DFT results

## polar orthorhombic (Pca21) HfO2 with Ag on 6.25% of the cation sites and compensating vacancies on 4.69% of the O sites, stress-free, one quasi-random Hf30Ag2O61 cell, uniform polarization reversal with oxygen crossing the cation planes, through Pbcm
HSE06 on r2SCAN+rVV10 geometries results
remark: not checked against measurements
activation barrier for ferroelectric switching: 200.7 meV per formula unit

## [PtI(H2O)3]+ (solvent: water), square planar, singlet
B3LYP-D4/C-PCM with no outer waters results
O–H bond length for the most positively charged H: 0.976 Å
vibrational ZPE: 204.6 kJ/mol
coordination number of platinum: 4

## gas-phase ligand exchange Mo(CH2CHCH2)Cp(CO)2 + Al(C2H5)3 → Mo(C2H5)Cp(CO)2 + Al(CH2CHCH2)(C2H5)2
transition-state theory with Eckart tunneling on PW6B95-D3(BJ)//ωB97X-D3(BJ) results
remark: not checked against measurements
log10 of the high-pressure-limit rate constant (cm³ molecule⁻¹ s⁻¹) at 100 °C: -30.3
log10 of the high-pressure-limit rate constant (cm³ molecule⁻¹ s⁻¹) at 200 °C: -27.2
log10 of the high-pressure-limit rate constant (cm³ molecule⁻¹ s⁻¹) at 300 °C: -25.2
log10 of the high-pressure-limit rate constant (cm³ molecule⁻¹ s⁻¹) at 400 °C: -23.8

## gas-phase formation of BCl(OH)2 and HCl from BCl2OH and H2O by protonolysis
PW6B95-D3(BJ)//ωB97X-D3(BJ) results
remark: the same calculation in ωB97M-V missed its lab check on activation energies
activation enthalpy ΔH‡ at 298 K for the singlet pathway from isolated reactants: 43.8 kJ/mol

## CMo in P-6m2, Ca_{Mo}
RPBE on r2SCAN geometries results
remark: not checked against measurements
solution energy of Ca relative to bulk Ca and bulk Mo: 5.20 eV

## Si–Si scission by aqueous N(CH3)4⁺/OH⁻ in SiHF2-SiH3 (Si cluster model), 3 further explicit waters, etchant at 1 mol/L, its parts already together, associative path
ωB97M-V/SMD//B3LYP-D4 results
remark: this method missed its lab check
G(adduct intermediate) − G(separated reactants) at 25 °C: -65.3 kJ/mol
ΔG‡ measured from the separated reactants at 25 °C (TS2: Si–Si scission and H transfer): -14.0 kJ/mol
Gibbs free energy of the product complex relative to the separated reactants at 25 °C: -181.3 kJ/mol

## α-In2Se3-type Al2Se3 monolayer, in a form that is polar, but stacked as AbBaC, on its own relaxed lattice
r²SCAN results
remark: not checked against measurements
total energy minus that of the polar structure: 0.02 meV per 5-atom cell

## bare monoclinic HfO2(-111), Co atom (in C11H10Co2O5; bonded to 4 C and Co, and to O of the surface) of the adsorbed product of the step CCTBA → CO* + C11H10Co2O5* (CCTBA dissociates at its Co-C bond), coverage 0.76 per nm²
PBEsol ΔSCF on r2SCAN+rVV10 geometries results
remark: its lab check passed, but had no case like this; its calibration, in a metal, may not carry over; the product may have lower forms; less sure for a transition metal in a compound
binding energy E_b of the cobalt 2p3/2 level with respect to the vacuum level of the surface without adsorbates (calibrated to one measured line): 785.91 eV